DFT results

According to r2SCAN+rVV10, monoclinic (P21/c) ZrO2 where La and Ge occupy 12.5% and 6.25% of the cation sites and compensating vacancies occupy 3.12% of the O sites (zero stress, one Zr26La4Ge2O62 special quasirandom structure (SQS)) (remark: not checked against measurements) has a bulk modulus (Voigt–Reuss–Hill average) of 135 GPa and an arithmetic mean of the Voigt and Reuss shear moduli of 77 GPa. At the r2SCAN+rVV10 level, monoclinic (P21/c) Hf0.5Zr0.5O2 with Y on 6.25% of the cation sites, Ga on 6.25% of the cation sites and compensating vacancies on 3.12% of the O sites (stress-free, one quasi-random Hf14Zr14Y2Ga2O62 cell) (remark: not checked against measurements) shows a bulk modulus (Voigt–Reuss–Hill average) of 182 GPa and an arithmetic mean of the Voigt and Reuss shear moduli of 82 GPa.